Computed values

r2SCAN predicts that an O atom (bonded to 3 In and 1 Zn; 3.59 Å from the defect) at interstitial H (charge -1; as a hydroxyl; nearest metals Ga at 2.4 Å, Zn at 2.5 Å, Zn at 2.6 Å, In at 2.7 Å and In at 2.8 Å) in melt-quenched amorphous InGaZnO4 (quench rate 3 K/ps) (remark: not checked against measurements; a learned potential made the glass; metals trap two of the electrons, and in HSE06 such forms are almost never as stable as charge +1; includes a lasting rearrangement of the glass; without the cell's charged background, about 0.2 eV higher per unit of positive charge; with the core hole its sign may differ) has an initial-state O 1s binding energy relative to the average for oxygen in the defect-free film of -0.34 eV and an O 1s binding energy shift without final-state effects, relative to the same atom in the absence of the defect of -0.50 eV.
r2SCAN gives As on Si's site next to N on Si's site in diamond cubic Si (Fd-3m) (in its lowest form at each charge) a relaxation volume in charge state 0 of -18.6 Å^3, a rate of change of formation energy with (001) in-plane biaxial tensile strain at charge 0 of 142 meV/%, a lowest slope of formation energy vs. tensile strain among defect orientations, uniaxial stress along [110], charge 0 of -16 meV/% and a highest slope of formation energy vs. tensile strain among defect orientations, uniaxial stress along [110], charge 0 of 150 meV/%.
ωB97M-V//ωB97X-D3(BJ) predicts that the gas-phase dissociative electron attachment e⁻ + SiF2(NEt2) → SiF(NEt2) + F⁻ (remark: not checked against measurements) has a thermochemical threshold Eth(0 K) of 1.00 eV.
r2SCAN on r2SCAN+rVV10 geometries predicts that a free-standing (001) slab of monoclinic (P21/c) HfO2 with 6 cation layers (2×1 cell, bare, doped with 2 Gd for Hf and 1 O vacancy per 53 Å² cell, dopants in the middle layers) (remark: not checked against measurements; the doped film is only metastable) has a dopant solution energy (bixbyite Gd2O3 consumed, monoclinic HfO2 formed) of 0.833 eV per Gd and a doping-induced change in vacuum-level offset (absolute value) of 0.52 eV.
PBEsol gives Si-substituted ZrO2 with the tetragonal P42/nmc structure and an Si cation fraction of 6.25% (clamped to the polar phase's (001) plane at 0% biaxial strain, in its own lowest orientation, one quasi-random Zr30Si2O64 cell) (remark: not checked against measurements; the tetragonal cell is distorted, and is tetragonal only on average) a shortest cell edge in the pseudocubic setting of 5.038 Å, an intermediate pseudocubic lattice constant of 5.047 Å and a longest pseudocubic lattice parameter of 5.290 Å.
HSE06 (partly with r2SCAN force constants) + T-matrix and Boltzmann transport predicts that a substitutional Fe impurity at the Ge site in zinc-blende Ge0.5Si0.5 (ordered model, neutral, 1e20 defects/cm³) (remark: the same calculation in r2SCAN missed its lab check; from a small supercell, whose images affect the defect strongly; the real, disordered material conducts heat much less well) has a κ_lat(200 K) of 116 W m-1 K-1, a κ_lat(400 K) of 65.5 W m-1 K-1 and a κ_lat(600 K) of 47.0 W m-1 K-1.
r2SCAN + Landauer transport predicts that the Lu-rich antiphase boundary on (1 0 0) with displacement vector 1/2[1 -1 0] in L12 Al3Lu (remark: this method missed its lab check on pure metals' clean boundaries) has a Sharvin-corrected specific resistance of 2.62 fΩ m², a ⟨R⟩, average electron reflection probability of 60.1 % and an area-normalised Landauer conductance, G/A of 0.2292 ×10¹⁵ S/m².
transition-state theory with Eckart tunneling on PW6B95-D3(BJ)//ωB97X-D3(BJ) predicts that the gas-phase protolysis Ir(C2H4)2Cp + CH3OH → Ir(C2H4)2(CH3O) + CpH (remark: the same calculation in ωB97M-V missed its lab check on rates) has a log10 of the high-pressure-limit rate constant (cm³ molecule⁻¹ s⁻¹) at 100 °C of -35.4, a log10 of the high-pressure-limit rate constant (cm³ molecule⁻¹ s⁻¹) at 200 °C of -29.9, a log10 of the high-pressure-limit rate constant (cm³ molecule⁻¹ s⁻¹) at 300 °C of -27.0 and a log10 of the high-pressure-limit rate constant (cm³ molecule⁻¹ s⁻¹) at 400 °C of -25.1.